When cubic ScFe5 (F-43m) is calculated with r²SCAN, the rigidity modulus is 68.6 GPa, the E is 176 GPa, the transverse contraction ratio is 0.28, the volumetric mass density is 6.75 g/cc, the K is 133 GPa and the A_U is 0.05.
When tetragonal Y2Cu3ZnAl4 (P-4m2) is calculated with r²SCAN, the bulk modulus B_0 is 97 GPa.
When tetragonal CoPd5P (P4/mmm) is calculated with r²SCAN, the bare Drude plasma energy is 4.55 eV, the smallest principal value of unscreened ħω_p is 4.42 eV, the plasmonic FOM (−Re ε/Im ε) at 633 nm is 0.12, the solar absorptance at zero transmittance is 39 %, the visible transmittance T_vis at a film thickness of 10 nm is 19 % and the spectral width of the indefinite-permittivity range is 0.00 eV.
We ran r²SCAN on tetragonal Pt4In (I4/m) and found that its volume-normalised absorption cross-section of a small spherical particle in water over 400–700 nm is 16 μm²/μm³ and its volume-normalised absorption cross-section of a small spherical particle in water over 700–1350 nm is 3.7 μm²/μm³.
When monoclinic SrIrF6·2H2O (P2_1/c) is calculated with r²SCAN, the band gap pressure coefficient is 8.7 meV/GPa, the calculated band-gap deformation potential dE_g/d ln V is -0.21 eV, the calculated a_V (lowest direct gap) is -0.21 eV, the d ln M/d ln V is 0.03 and the K is 24.5 GPa.
We ran r2SCAN+rVV10 on monoclinic C16H8Br2O4 (C2/c) and found that its effective mass of electrons is 3.70 m0.
When L12 La3In is calculated with r²SCAN, the In 5p electron count per atom (filled states) is 2.2 and the occupied In 5p band center relative to the Fermi level is -1.19 eV.
We ran r²SCAN on ThRu2P2 (Pnma) and found that its Th 6d electron count per atom (filled states) is 2.9, its centroid of the occupied Th 6d PDOS (E_VBM = 0) is -3.30 eV, its Th 5f electron count per atom (filled states) is 0.6, its centroid of the occupied Th 5f PDOS (E_VBM = 0) is -2.22 eV, its Ru 4d electron count per atom (filled states) is 7.3 and its centroid of the occupied Ru 4d PDOS (E_VBM = 0) is -3.11 eV.